First-principles data

Calculations on BaTaSbO6 (space group P312) with DFT-PBE yield a hole mass (harmonic mean over directions) of 1.893 m_e.
Calculations on SiCO₄ (space group C222₁) with optB88-vdW yield a hole mass (harmonic mean over directions) of 2.012 m_e.
With DFT-r2SCAN, we obtain for Sn₃Si₅ (space group P4̄3m) a hole mass (harmonic mean over directions) of 0.160 m_e, a shear modulus (Hill average) of 46.67 GPa, a Young's modulus (Hill average) of 114.6 GPa, a highest zone-centre vibration of the computed cell of 427.5 cm⁻¹ and an energy of mixing from Si and Sn in the Fd-3m structure of 145.9 meV/atom.
With DFT-PBEsol, we obtain for Zr₂As₃PS₁₂ (space group Pm) (remark: doubtful) a hole mass (harmonic mean over directions) of 0.839 m_e.
With DFT-PBEsol, we obtain for MgHg₂Te₃ (space group I4̄m2) (remark: doubtful: the gap is so narrow that the bands may be inverted) a hole mass (harmonic mean over directions) of 0.064 m_e.
Calculations on InGa₃Al₂P₆ (space group P1) with DFT-PBE yield a hole mass (harmonic mean over directions) of 0.246 m_e and an energy of mixing from Ga2AlP3 and In2AlP3 in the Imm2 structure of 7.335 meV/atom.
Calculations on PbCdI4 (space group P2/m) with MS2 (remark: doubtful) yield a hole mass (harmonic mean over directions) of 1.081 m_e.
Calculations on CaAl₂Ga₂O₇ (space group P1̄) with DFT-PBE (remark: doubtful) yield a hole mass (harmonic mean over directions) of 1.770 m_e.
Calculations on Mg₃ZnGe₂Si₂N₈ (space group P1) with PBEsol+D3 yield a hole mass (harmonic mean over directions) of 1.310 m_e.
Calculations on Hg₃Mg₃SeS₅ (space group P31m) with DFT-PBEsol yield a hole mass (harmonic mean over directions) of 0.257 m_e and an energy of mixing from HgMgS2 and HgMgSe2 in the P3m1 structure of -3.952 meV/atom.
With r²SCAN+D3(BJ), we obtain for an atomically thin sheet of InTe (indium(II) telluride) (space group R3m) (2 layers) a hole mass (harmonic mean over directions) of 1.319 m_e.
Calculations on InAlO₃ (space group C2/m) with DFT (LDA) (remark: doubtful) yield a hole mass (harmonic mean over directions) of 9.033 m_e.
Calculations on BaSrF₂I₂ (space group Imma) with LAK (remark: doubtful) yield a hole mass (harmonic mean over directions) of 1.090 m_e.
Calculations on a sheet of WMoS2Se2 (space group Cm) (2 layers) with optB88-vdW yield a hole mass (harmonic mean over directions) of 1.205 m_e.
With DFT-PBEsol, we obtain for Cs2SiCl3F3 (space group Fmm2) a hole mass (harmonic mean over directions) of 1.449 m_e.
With r²SCAN+D3(BJ), we obtain for ZrSn₃Se₇S (space group Cm) a hole mass (harmonic mean over directions) of 0.933 m_e and an energy of mixing from ZrSn3Se8 and ZrSn3S8 in the P-3m1 structure of -1.681 meV/atom.